Task: estimate the r²SCAN result for Chevrel-phase CuMo3S4 [P-1].
Answer: E_f -0.7 eV/atom

Q: What does GGA-PBEsol give for orthorhombic TbNi2B6 [Cmmm] (remark: 4f moments left out)?
A: The net magnetic moment μ is 0.0 μB/atom.